Relaxed structures from a DFT study of these cases:
- a 2-atom Sn cluster on bare TiC(100)
- a single Sn adatom on bare TiC(100)
- a 3-atom Sn cluster on bare TiC(100)
- a 4-atom Sn cluster on bare TiC(100)
- a 5-atom Sn cluster on bare TiC(100)
- a 6-atom Sn cluster on bare TiC(100)

They can include metastable forms and reference structures, such as a clean host or a free molecule. Learned potentials proposed many of the starting structures, and made any amorphous part.

A slab (C52Sn4Ti52), relaxed in RPBE with the first 52 atoms held:
108
Lattice="11.0156 0 0 0 11.0156 0 0 0 25" pbc="T T F"
C 0 0 2
Ti 2.118 0.424 2
C 4.237 0.847 2
Ti 6.355 1.271 2
C 8.474 1.695 2
Ti 10.592 2.118 2
C 1.695 2.542 2
Ti 3.813 2.966 2
C 5.932 3.389 2
Ti 8.05 3.813 2
C 10.168 4.237 2
Ti 1.271 4.66 2
C 3.389 5.084 2
Ti 5.508 5.508 2
C 7.626 5.932 2
Ti 9.745 6.355 2
C 0.847 6.779 2
Ti 2.966 7.202 2
C 5.084 7.626 2
Ti 7.202 8.05 2
C 9.321 8.474 2
Ti 0.424 8.897 2
C 2.542 9.321 2
Ti 4.66 9.745 2
C 6.779 10.168 2
Ti 8.897 10.592 2
Ti 0 0 4.16
C 2.118 0.424 4.16
Ti 4.237 0.847 4.16
C 6.355 1.271 4.16
Ti 8.474 1.695 4.16
C 10.592 2.118 4.16
Ti 1.695 2.542 4.16
C 3.813 2.966 4.16
Ti 5.932 3.389 4.16
C 8.05 3.813 4.16
Ti 10.168 4.237 4.16
C 1.271 4.66 4.16
Ti 3.389 5.084 4.16
C 5.508 5.508 4.16
Ti 7.626 5.932 4.16
C 9.745 6.355 4.16
Ti 0.847 6.779 4.16
C 2.966 7.202 4.16
Ti 5.084 7.626 4.16
C 7.202 8.05 4.16
Ti 9.321 8.474 4.16
C 0.424 8.897 4.16
Ti 2.542 9.321 4.16
C 4.66 9.745 4.16
Ti 6.779 10.168 4.16
C 8.897 10.592 4.16
Ti 2.117 0.422 6.341
Ti 6.357 1.268 6.318
Ti 10.591 2.119 6.341
Ti 3.814 2.965 6.341
Ti 8.048 3.816 6.318
Ti 1.272 4.662 6.341
Ti 5.512 5.512 6.318
C 7.625 5.932 6.34
Ti 9.741 6.36 6.318
Ti 2.968 7.204 6.318
C 5.085 7.627 6.34
Ti 7.202 8.05 6.314
C 9.32 8.472 6.34
Ti 0.421 8.895 6.318
Ti 4.664 9.74 6.318
C 6.78 10.168 6.34
Ti 8.893 10.588 6.318
C 4.239 0.847 6.362
C 8.473 1.694 6.356
C 1.695 2.542 6.367
C 5.932 3.391 6.356
C 10.166 4.237 6.362
C 3.389 5.087 6.362
C 0.846 6.78 6.356
C 2.543 9.32 6.356
C 0 11.013 6.362
Ti 7.621 5.943 8.443
Ti 5.096 7.631 8.443
Ti 9.309 8.468 8.443
Ti 6.784 10.157 8.443
Ti 4.273 0.822 8.461
Ti 8.445 1.684 8.454
Ti 1.695 2.542 8.478
Ti 5.96 3.4 8.454
Ti 10.132 4.262 8.461
Ti 3.415 5.121 8.461
Ti 0.837 6.808 8.454
Ti 2.553 9.292 8.454
Ti 10.99 10.979 8.461
C 2.125 0.404 8.555
C 6.372 1.258 8.562
C 10.573 2.112 8.555
C 3.832 2.972 8.555
C 8.033 3.826 8.562
C 1.265 4.679 8.556
C 5.518 5.53 8.564
C 9.723 6.365 8.563
C 2.979 7.219 8.562
C 7.202 8.05 8.569
C 0.411 8.88 8.562
C 4.682 9.734 8.564
C 8.887 10.57 8.564
Sn 2.134 0.374 10.841
Sn 10.54 2.103 10.841
Sn 3.864 2.983 10.841
Sn 1.255 4.711 10.842

A slab (C52Sn4Ti52), relaxed in PBEsol with the first 52 atoms held:
108
Lattice="11.0156 0 0 0 11.0156 0 0 0 25" pbc="T T F"
C 0 0 2
Ti 2.118 0.424 2
C 4.237 0.847 2
Ti 6.355 1.271 2
C 8.474 1.695 2
Ti 10.592 2.118 2
C 1.695 2.542 2
Ti 3.813 2.966 2
C 5.932 3.389 2
Ti 8.05 3.813 2
C 10.168 4.237 2
Ti 1.271 4.66 2
C 3.389 5.084 2
Ti 5.508 5.508 2
C 7.626 5.932 2
Ti 9.745 6.355 2
C 0.847 6.779 2
Ti 2.966 7.202 2
C 5.084 7.626 2
Ti 7.202 8.05 2
C 9.321 8.474 2
Ti 0.424 8.897 2
C 2.542 9.321 2
Ti 4.66 9.745 2
C 6.779 10.168 2
Ti 8.897 10.592 2
Ti 0 0 4.16
C 2.118 0.424 4.16
Ti 4.237 0.847 4.16
C 6.355 1.271 4.16
Ti 8.474 1.695 4.16
C 10.592 2.118 4.16
Ti 1.695 2.542 4.16
C 3.813 2.966 4.16
Ti 5.932 3.389 4.16
C 8.05 3.813 4.16
Ti 10.168 4.237 4.16
C 1.271 4.66 4.16
Ti 3.389 5.084 4.16
C 5.508 5.508 4.16
Ti 7.626 5.932 4.16
C 9.745 6.355 4.16
Ti 0.847 6.779 4.16
C 2.966 7.202 4.16
Ti 5.084 7.626 4.16
C 7.202 8.05 4.16
Ti 9.321 8.474 4.16
C 0.424 8.897 4.16
Ti 2.542 9.321 4.16
C 4.66 9.745 4.16
Ti 6.779 10.168 4.16
C 8.897 10.592 4.16
Ti 2.118 0.42 6.288
C 4.24 0.846 6.308
Ti 6.358 1.268 6.271
C 8.472 1.694 6.304
Ti 10.589 2.119 6.288
C 1.695 2.542 6.302
Ti 3.816 2.965 6.288
C 5.933 3.391 6.304
Ti 8.047 3.816 6.271
C 10.165 4.238 6.308
Ti 1.272 4.664 6.288
C 3.39 5.088 6.308
Ti 5.514 5.512 6.271
C 7.625 5.932 6.289
Ti 9.74 6.361 6.271
C 0.846 6.781 6.304
Ti 2.969 7.205 6.271
C 5.085 7.627 6.289
Ti 7.202 8.05 6.268
C 9.32 8.473 6.289
Ti 0.421 8.894 6.271
C 2.543 9.319 6.304
Ti 4.665 9.739 6.271
C 6.78 10.168 6.289
Ti 8.891 10.588 6.271
C -0.001 11.012 6.308
C 2.124 0.407 8.438
Ti 4.273 0.821 8.361
Ti 8.446 1.685 8.362
C 10.575 2.113 8.438
Ti 1.695 2.542 8.359
C 3.83 2.971 8.438
Ti 5.959 3.4 8.362
Ti 10.132 4.263 8.361
C 1.266 4.677 8.438
Ti 3.415 5.12 8.361
Ti 7.621 5.943 8.35
Ti 0.837 6.807 8.362
Ti 5.095 7.631 8.35
Ti 9.309 8.469 8.35
Ti 2.552 9.293 8.362
Ti 6.784 10.157 8.35
Ti 10.99 10.98 8.361
C 6.371 1.259 8.455
C 8.034 3.825 8.455
C 5.518 5.529 8.457
C 9.724 6.365 8.457
C 2.978 7.218 8.455
C 7.202 8.05 8.46
C 0.411 8.881 8.455
C 4.681 9.735 8.457
C 8.887 10.571 8.457
Sn 2.126 0.416 10.668
Sn 10.583 2.11 10.667
Sn 3.822 2.973 10.667
Sn 1.264 4.668 10.668

A slab (C52Sn4Ti52), relaxed in RPBE with the first 52 atoms held:
108
Lattice="11.0156 0 0 0 11.0156 0 0 0 25" pbc="T T F"
C 0 0 2
Ti 2.118 0.424 2
C 4.237 0.847 2
Ti 6.355 1.271 2
C 8.474 1.695 2
Ti 10.592 2.118 2
C 1.695 2.542 2
Ti 3.813 2.966 2
C 5.932 3.389 2
Ti 8.05 3.813 2
C 10.168 4.237 2
Ti 1.271 4.66 2
C 3.389 5.084 2
Ti 5.508 5.508 2
C 7.626 5.932 2
Ti 9.745 6.355 2
C 0.847 6.779 2
Ti 2.966 7.202 2
C 5.084 7.626 2
Ti 7.202 8.05 2
C 9.321 8.474 2
Ti 0.424 8.897 2
C 2.542 9.321 2
Ti 4.66 9.745 2
C 6.779 10.168 2
Ti 8.897 10.592 2
Ti 0 0 4.16
C 2.118 0.424 4.16
Ti 4.237 0.847 4.16
C 6.355 1.271 4.16
Ti 8.474 1.695 4.16
C 10.592 2.118 4.16
Ti 1.695 2.542 4.16
C 3.813 2.966 4.16
Ti 5.932 3.389 4.16
C 8.05 3.813 4.16
Ti 10.168 4.237 4.16
C 1.271 4.66 4.16
Ti 3.389 5.084 4.16
C 5.508 5.508 4.16
Ti 7.626 5.932 4.16
C 9.745 6.355 4.16
Ti 0.847 6.779 4.16
C 2.966 7.202 4.16
Ti 5.084 7.626 4.16
C 7.202 8.05 4.16
Ti 9.321 8.474 4.16
C 0.424 8.897 4.16
Ti 2.542 9.321 4.16
C 4.66 9.745 4.16
Ti 6.779 10.168 4.16
C 8.897 10.592 4.16
Ti 2.115 0.431 6.323
Ti 6.353 1.271 6.324
Ti 10.6 2.115 6.323
C 1.694 2.541 6.341
Ti 3.825 2.971 6.313
C 5.934 3.39 6.339
Ti 8.052 3.812 6.323
Ti 1.274 4.667 6.313
C 3.393 5.091 6.338
Ti 5.512 5.509 6.313
C 7.624 5.925 6.339
Ti 9.745 6.345 6.317
Ti 2.967 7.202 6.32
C 5.085 7.628 6.341
Ti 7.189 8.047 6.317
Ti 0.425 8.886 6.334
Ti 4.656 9.749 6.325
Ti 8.885 10.589 6.336
C 4.231 0.85 6.359
C 8.479 1.692 6.372
C 10.173 4.228 6.358
C 0.848 6.78 6.351
C 9.317 8.466 6.362
C 2.539 9.329 6.371
C 6.776 10.169 6.357
C 11.013 11.013 6.374
Ti 1.743 2.605 8.427
Ti 5.934 3.397 8.443
Ti 3.409 5.098 8.436
Ti 7.617 5.919 8.44
Ti 5.081 7.619 8.444
Ti 9.281 8.415 8.438
Ti 4.245 0.866 8.463
Ti 8.455 1.722 8.466
C 3.828 2.99 8.543
Ti 10.171 4.242 8.459
C 1.289 4.678 8.544
Ti 0.858 6.743 8.472
Ti 2.572 9.317 8.464
Ti 6.737 10.161 8.478
Ti 10.988 10.972 8.464
C 6.34 1.289 8.579
C 8.046 3.813 8.566
C 5.51 5.507 8.567
C 9.729 6.327 8.562
C 2.988 7.205 8.568
C 7.191 8.023 8.562
C 0.416 8.895 8.587
C 4.659 9.744 8.566
C 8.896 10.584 8.588
C 2.122 0.435 8.699
C 10.596 2.123 8.701
Sn 0.942 1.472 10.767
Sn 0.421 8.411 10.841
Sn 8.446 10.4 10.842
Sn 10.764 10.637 12.67

A slab (C52Sn4Ti52), relaxed in PBEsol with the first 52 atoms held:
108
Lattice="11.0156 0 0 0 11.0156 0 0 0 25" pbc="T T F"
C 0 0 2
Ti 2.118 0.424 2
C 4.237 0.847 2
Ti 6.355 1.271 2
C 8.474 1.695 2
Ti 10.592 2.118 2
C 1.695 2.542 2
Ti 3.813 2.966 2
C 5.932 3.389 2
Ti 8.05 3.813 2
C 10.168 4.237 2
Ti 1.271 4.66 2
C 3.389 5.084 2
Ti 5.508 5.508 2
C 7.626 5.932 2
Ti 9.745 6.355 2
C 0.847 6.779 2
Ti 2.966 7.202 2
C 5.084 7.626 2
Ti 7.202 8.05 2
C 9.321 8.474 2
Ti 0.424 8.897 2
C 2.542 9.321 2
Ti 4.66 9.745 2
C 6.779 10.168 2
Ti 8.897 10.592 2
Ti 0 0 4.16
C 2.118 0.424 4.16
Ti 4.237 0.847 4.16
C 6.355 1.271 4.16
Ti 8.474 1.695 4.16
C 10.592 2.118 4.16
Ti 1.695 2.542 4.16
C 3.813 2.966 4.16
Ti 5.932 3.389 4.16
C 8.05 3.813 4.16
Ti 10.168 4.237 4.16
C 1.271 4.66 4.16
Ti 3.389 5.084 4.16
C 5.508 5.508 4.16
Ti 7.626 5.932 4.16
C 9.745 6.355 4.16
Ti 0.847 6.779 4.16
C 2.966 7.202 4.16
Ti 5.084 7.626 4.16
C 7.202 8.05 4.16
Ti 9.321 8.474 4.16
C 0.424 8.897 4.16
Ti 2.542 9.321 4.16
C 4.66 9.745 4.16
Ti 6.779 10.168 4.16
C 8.897 10.592 4.16
Ti 2.115 0.432 6.28
C 4.232 0.851 6.306
Ti 6.353 1.272 6.276
C 8.479 1.692 6.316
Ti 10.601 2.116 6.281
C 1.696 2.543 6.283
Ti 3.828 2.973 6.265
C 5.935 3.39 6.287
Ti 8.052 3.812 6.275
C 10.174 4.228 6.305
Ti 1.275 4.668 6.264
C 3.394 5.092 6.285
Ti 5.512 5.508 6.267
C 7.624 5.924 6.287
Ti 9.745 6.343 6.269
C 0.848 6.779 6.297
Ti 2.968 7.202 6.272
C 5.085 7.628 6.289
Ti 7.187 8.046 6.269
C 9.315 8.463 6.303
Ti 0.424 8.883 6.282
C 2.54 9.329 6.315
Ti 4.655 9.749 6.277
C 6.774 10.169 6.302
Ti 8.882 10.588 6.284
C 11.013 11.012 6.31
Ti 1.75 2.614 8.324
Ti 5.935 3.397 8.349
Ti 3.41 5.099 8.342
Ti 7.618 5.918 8.346
Ti 5.08 7.619 8.35
Ti 9.279 8.412 8.339
Ti 4.244 0.868 8.367
Ti 8.457 1.72 8.368
C 3.831 2.993 8.438
Ti 10.173 4.242 8.364
C 1.291 4.682 8.439
Ti 0.858 6.743 8.372
Ti 2.571 9.318 8.368
Ti 6.735 10.16 8.377
Ti 10.983 10.964 8.355
C 6.339 1.289 8.471
C 8.047 3.811 8.46
C 5.51 5.507 8.459
C 9.728 6.325 8.456
C 2.988 7.205 8.462
C 7.189 8.021 8.456
C 0.416 8.897 8.452
C 4.659 9.745 8.46
C 8.898 10.584 8.452
C 2.119 0.439 8.577
C 10.599 2.121 8.577
Sn 0.925 1.452 10.564
Sn 0.396 8.449 10.635
Sn 8.491 10.39 10.634
Sn 10.765 10.643 12.406

A slab (C52Sn5Ti52), relaxed in r2SCAN+rVV10 with the first 52 atoms held:
109
Lattice="11.0156 0 0 0 11.0156 0 0 0 25" pbc="T T F"
C 0 0 2
Ti 2.118 0.424 2
C 4.237 0.847 2
Ti 6.355 1.271 2
C 8.474 1.695 2
Ti 10.592 2.118 2
C 1.695 2.542 2
Ti 3.813 2.966 2
C 5.932 3.389 2
Ti 8.05 3.813 2
C 10.168 4.237 2
Ti 1.271 4.66 2
C 3.389 5.084 2
Ti 5.508 5.508 2
C 7.626 5.932 2
Ti 9.745 6.355 2
C 0.847 6.779 2
Ti 2.966 7.202 2
C 5.084 7.626 2
Ti 7.202 8.05 2
C 9.321 8.474 2
Ti 0.424 8.897 2
C 2.542 9.321 2
Ti 4.66 9.745 2
C 6.779 10.168 2
Ti 8.897 10.592 2
Ti 0 0 4.16
C 2.118 0.424 4.16
Ti 4.237 0.847 4.16
C 6.355 1.271 4.16
Ti 8.474 1.695 4.16
C 10.592 2.118 4.16
Ti 1.695 2.542 4.16
C 3.813 2.966 4.16
Ti 5.932 3.389 4.16
C 8.05 3.813 4.16
Ti 10.168 4.237 4.16
C 1.271 4.66 4.16
Ti 3.389 5.084 4.16
C 5.508 5.508 4.16
Ti 7.626 5.932 4.16
C 9.745 6.355 4.16
Ti 0.847 6.779 4.16
C 2.966 7.202 4.16
Ti 5.084 7.626 4.16
C 7.202 8.05 4.16
Ti 9.321 8.474 4.16
C 0.424 8.897 4.16
Ti 2.542 9.321 4.16
C 4.66 9.745 4.16
Ti 6.779 10.168 4.16
C 8.897 10.592 4.16
C 11.014 0 6.33
Ti 2.119 0.422 6.308
C 4.24 0.848 6.331
Ti 6.356 1.268 6.29
C 8.473 1.692 6.328
Ti 10.588 2.112 6.304
C 1.697 2.54 6.333
Ti 3.82 2.964 6.302
C 5.927 3.389 6.33
Ti 8.048 3.816 6.294
C 10.163 4.236 6.335
Ti 1.27 4.664 6.312
C 3.393 5.085 6.332
Ti 5.509 5.511 6.29
C 7.626 5.933 6.326
Ti 9.741 6.361 6.303
C 0.846 6.783 6.33
Ti 2.972 7.208 6.286
C 5.085 7.627 6.314
Ti 7.202 8.051 6.291
C 9.319 8.471 6.324
Ti 0.422 8.894 6.289
C 2.545 9.32 6.323
Ti 4.664 9.738 6.289
C 6.782 10.168 6.315
Ti 8.891 10.592 6.291
Ti 4.272 0.814 8.398
Ti 8.438 1.684 8.405
Ti 1.695 2.537 8.402
Ti 5.956 3.396 8.4
Ti 10.136 4.227 8.401
Ti 3.418 5.123 8.399
Ti 7.594 5.933 8.4
Ti 0.872 6.818 8.402
Ti 5.094 7.635 8.392
Ti 9.309 8.5 8.397
Ti 2.557 9.301 8.4
Ti 6.778 10.159 8.391
Ti 10.996 10.979 8.397
C 2.126 0.408 8.475
C 6.362 1.259 8.499
C 10.574 2.117 8.504
C 3.82 2.973 8.523
C 8.02 3.8 8.486
C 1.277 4.673 8.459
C 5.516 5.528 8.491
C 9.734 6.356 8.517
C 2.979 7.222 8.493
C 7.193 8.057 8.497
C 0.426 8.903 8.49
C 4.679 9.74 8.489
C 8.89 10.573 8.496
Sn 2.105 0.369 10.725
Sn 1.262 4.763 10.688
Sn 9.767 6.352 10.735
Sn 10.578 2.103 10.753
Sn 3.789 2.954 10.772

A slab (C52Sn5Ti52), relaxed in r2SCAN+rVV10 with the first 52 atoms held:
109
Lattice="11.0156 0 0 0 11.0156 0 0 0 25" pbc="T T F"
C 0 0 2
Ti 2.118 0.424 2
C 4.237 0.847 2
Ti 6.355 1.271 2
C 8.474 1.695 2
Ti 10.592 2.118 2
C 1.695 2.542 2
Ti 3.813 2.966 2
C 5.932 3.389 2
Ti 8.05 3.813 2
C 10.168 4.237 2
Ti 1.271 4.66 2
C 3.389 5.084 2
Ti 5.508 5.508 2
C 7.626 5.932 2
Ti 9.745 6.355 2
C 0.847 6.779 2
Ti 2.966 7.202 2
C 5.084 7.626 2
Ti 7.202 8.05 2
C 9.321 8.474 2
Ti 0.424 8.897 2
C 2.542 9.321 2
Ti 4.66 9.745 2
C 6.779 10.168 2
Ti 8.897 10.592 2
Ti 0 0 4.16
C 2.118 0.424 4.16
Ti 4.237 0.847 4.16
C 6.355 1.271 4.16
Ti 8.474 1.695 4.16
C 10.592 2.118 4.16
Ti 1.695 2.542 4.16
C 3.813 2.966 4.16
Ti 5.932 3.389 4.16
C 8.05 3.813 4.16
Ti 10.168 4.237 4.16
C 1.271 4.66 4.16
Ti 3.389 5.084 4.16
C 5.508 5.508 4.16
Ti 7.626 5.932 4.16
C 9.745 6.355 4.16
Ti 0.847 6.779 4.16
C 2.966 7.202 4.16
Ti 5.084 7.626 4.16
C 7.202 8.05 4.16
Ti 9.321 8.474 4.16
C 0.424 8.897 4.16
Ti 2.542 9.321 4.16
C 4.66 9.745 4.16
Ti 6.779 10.168 4.16
C 8.897 10.592 4.16
C 0.003 0.001 6.336
Ti 2.117 0.428 6.313
C 4.236 0.85 6.336
Ti 6.359 1.27 6.288
C 8.473 1.694 6.326
Ti 10.596 2.12 6.313
Ti 3.809 2.965 6.313
C 5.932 3.39 6.326
Ti 8.046 3.814 6.288
C 10.169 4.234 6.336
Ti 1.272 4.656 6.313
C 3.386 5.084 6.336
Ti 5.517 5.511 6.289
C 7.622 5.933 6.312
Ti 9.742 6.365 6.289
C 0.847 6.779 6.326
Ti 2.966 7.207 6.288
C 5.086 7.63 6.312
Ti 7.202 8.05 6.286
C 9.319 8.47 6.312
Ti 0.423 8.893 6.288
C 2.543 9.321 6.326
Ti 4.663 9.735 6.289
C 6.783 10.167 6.312
Ti 8.888 10.589 6.289
C 1.695 2.542 6.351
Ti 4.287 0.812 8.386
Ti 8.443 1.683 8.406
Ti 5.962 3.401 8.406
Ti 10.118 4.272 8.387
Ti 3.424 5.134 8.386
Ti 7.622 5.944 8.388
Ti 0.835 6.809 8.406
Ti 5.097 7.631 8.388
Ti 9.308 8.469 8.388
Ti 2.554 9.29 8.406
Ti 6.783 10.155 8.388
Ti 10.981 10.966 8.386
C 2.12 0.418 8.516
C 6.368 1.255 8.492
C 10.586 2.117 8.516
Ti 1.695 2.542 8.494
C 3.819 2.967 8.516
C 8.037 3.829 8.491
C 1.27 4.666 8.516
C 5.511 5.531 8.489
C 9.722 6.358 8.489
C 2.981 7.216 8.491
C 7.202 8.05 8.498
C 0.408 8.884 8.492
C 4.683 9.741 8.489
C 8.894 10.569 8.489
Sn 2.178 0.111 10.735
Sn 10.283 2.058 10.736
Sn 4.127 3.028 10.735
Sn 1.208 4.97 10.735
Sn 1.699 2.541 12.344

A slab (C52Sn5Ti52), relaxed in RPBE with the first 52 atoms held:
109
Lattice="11.0156 0 0 0 11.0156 0 0 0 25" pbc="T T F"
C 0 0 2
Ti 2.118 0.424 2
C 4.237 0.847 2
Ti 6.355 1.271 2
C 8.474 1.695 2
Ti 10.592 2.118 2
C 1.695 2.542 2
Ti 3.813 2.966 2
C 5.932 3.389 2
Ti 8.05 3.813 2
C 10.168 4.237 2
Ti 1.271 4.66 2
C 3.389 5.084 2
Ti 5.508 5.508 2
C 7.626 5.932 2
Ti 9.745 6.355 2
C 0.847 6.779 2
Ti 2.966 7.202 2
C 5.084 7.626 2
Ti 7.202 8.05 2
C 9.321 8.474 2
Ti 0.424 8.897 2
C 2.542 9.321 2
Ti 4.66 9.745 2
C 6.779 10.168 2
Ti 8.897 10.592 2
Ti 0 0 4.16
C 2.118 0.424 4.16
Ti 4.237 0.847 4.16
C 6.355 1.271 4.16
Ti 8.474 1.695 4.16
C 10.592 2.118 4.16
Ti 1.695 2.542 4.16
C 3.813 2.966 4.16
Ti 5.932 3.389 4.16
C 8.05 3.813 4.16
Ti 10.168 4.237 4.16
C 1.271 4.66 4.16
Ti 3.389 5.084 4.16
C 5.508 5.508 4.16
Ti 7.626 5.932 4.16
C 9.745 6.355 4.16
Ti 0.847 6.779 4.16
C 2.966 7.202 4.16
Ti 5.084 7.626 4.16
C 7.202 8.05 4.16
Ti 9.321 8.474 4.16
C 0.424 8.897 4.16
Ti 2.542 9.321 4.16
C 4.66 9.745 4.16
Ti 6.779 10.168 4.16
C 8.897 10.592 4.16
Ti 2.119 0.423 6.337
Ti 6.354 1.268 6.315
Ti 10.589 2.113 6.332
Ti 3.818 2.963 6.33
Ti 8.05 3.816 6.32
Ti 1.271 4.663 6.342
Ti 5.509 5.511 6.315
Ti 9.742 6.36 6.33
Ti 2.971 7.206 6.312
C 5.085 7.627 6.34
Ti 7.202 8.051 6.315
Ti 0.422 8.895 6.315
C 2.544 9.32 6.35
Ti 4.663 9.739 6.314
C 6.781 10.168 6.34
Ti 8.892 10.592 6.316
C -0.001 0 6.36
C 4.24 0.848 6.36
C 8.473 1.693 6.356
C 1.697 2.54 6.369
C 5.927 3.389 6.356
C 10.164 4.236 6.368
C 3.392 5.083 6.361
C 7.627 5.933 6.353
C 0.846 6.782 6.36
C 9.319 8.472 6.351
Ti 5.956 3.396 8.448
Ti 7.595 5.934 8.45
Ti 5.093 7.633 8.442
Ti 9.309 8.499 8.448
Ti 2.557 9.3 8.449
Ti 6.777 10.16 8.441
C 2.126 0.406 8.547
Ti 4.269 0.815 8.454
Ti 8.438 1.685 8.455
Ti 1.696 2.537 8.469
Ti 10.139 4.228 8.465
C 1.278 4.674 8.534
Ti 3.417 5.119 8.455
Ti 0.871 6.816 8.457
Ti 10.997 10.982 8.454
C 6.363 1.258 8.569
C 10.574 2.116 8.583
C 3.824 2.971 8.598
C 8.02 3.802 8.555
C 5.516 5.527 8.559
C 9.732 6.359 8.591
C 2.981 7.221 8.562
C 7.192 8.058 8.568
C 0.424 8.902 8.562
C 4.679 9.739 8.558
C 8.887 10.575 8.564
Sn 2.114 0.323 10.844
Sn 1.294 4.806 10.812
Sn 10.56 2.107 10.88
Sn 3.825 2.946 10.893
Sn 9.741 6.364 10.852

A slab (C52Sn5Ti52), relaxed in PBEsol with the first 52 atoms held:
109
Lattice="11.0156 0 0 0 11.0156 0 0 0 25" pbc="T T F"
C 0 0 2
Ti 2.118 0.424 2
C 4.237 0.847 2
Ti 6.355 1.271 2
C 8.474 1.695 2
Ti 10.592 2.118 2
C 1.695 2.542 2
Ti 3.813 2.966 2
C 5.932 3.389 2
Ti 8.05 3.813 2
C 10.168 4.237 2
Ti 1.271 4.66 2
C 3.389 5.084 2
Ti 5.508 5.508 2
C 7.626 5.932 2
Ti 9.745 6.355 2
C 0.847 6.779 2
Ti 2.966 7.202 2
C 5.084 7.626 2
Ti 7.202 8.05 2
C 9.321 8.474 2
Ti 0.424 8.897 2
C 2.542 9.321 2
Ti 4.66 9.745 2
C 6.779 10.168 2
Ti 8.897 10.592 2
Ti 0 0 4.16
C 2.118 0.424 4.16
Ti 4.237 0.847 4.16
C 6.355 1.271 4.16
Ti 8.474 1.695 4.16
C 10.592 2.118 4.16
Ti 1.695 2.542 4.16
C 3.813 2.966 4.16
Ti 5.932 3.389 4.16
C 8.05 3.813 4.16
Ti 10.168 4.237 4.16
C 1.271 4.66 4.16
Ti 3.389 5.084 4.16
C 5.508 5.508 4.16
Ti 7.626 5.932 4.16
C 9.745 6.355 4.16
Ti 0.847 6.779 4.16
C 2.966 7.202 4.16
Ti 5.084 7.626 4.16
C 7.202 8.05 4.16
Ti 9.321 8.474 4.16
C 0.424 8.897 4.16
Ti 2.542 9.321 4.16
C 4.66 9.745 4.16
Ti 6.779 10.168 4.16
C 8.897 10.592 4.16
Ti 2.119 0.421 6.285
C 4.241 0.847 6.306
Ti 6.355 1.268 6.27
C 8.472 1.692 6.304
Ti 10.587 2.112 6.282
C 1.696 2.54 6.305
Ti 3.82 2.964 6.282
C 5.928 3.389 6.304
Ti 8.048 3.816 6.272
C 10.162 4.236 6.308
Ti 1.271 4.665 6.287
C 3.393 5.085 6.306
Ti 5.51 5.511 6.269
C 7.625 5.933 6.301
Ti 9.741 6.361 6.283
C 0.847 6.784 6.305
Ti 2.972 7.208 6.267
C 5.085 7.627 6.29
Ti 7.202 8.052 6.27
C 9.319 8.472 6.3
Ti 0.422 8.895 6.269
C 2.545 9.32 6.299
Ti 4.664 9.738 6.268
C 6.782 10.168 6.291
Ti 8.89 10.591 6.27
C 11.014 11.014 6.306
Ti 6.777 10.16 8.35
C 2.126 0.41 8.429
Ti 4.269 0.816 8.357
Ti 8.439 1.685 8.363
Ti 1.694 2.54 8.355
Ti 5.955 3.395 8.358
Ti 10.139 4.227 8.359
C 1.277 4.674 8.414
Ti 3.415 5.119 8.359
Ti 7.597 5.933 8.358
Ti 0.871 6.815 8.36
Ti 5.093 7.633 8.351
Ti 9.31 8.498 8.357
Ti 2.556 9.302 8.358
Ti 10.996 10.982 8.357
C 6.363 1.258 8.462
C 10.576 2.117 8.458
C 3.82 2.972 8.472
C 8.019 3.8 8.452
C 5.516 5.527 8.456
C 9.734 6.357 8.462
C 2.98 7.222 8.457
C 7.193 8.057 8.462
C 0.425 8.903 8.458
C 4.679 9.739 8.454
C 8.888 10.575 8.46
Sn 1.27 4.777 10.636
Sn 2.104 0.367 10.666
Sn 10.59 2.121 10.698
Sn 3.776 2.95 10.712
Sn 9.754 6.342 10.673
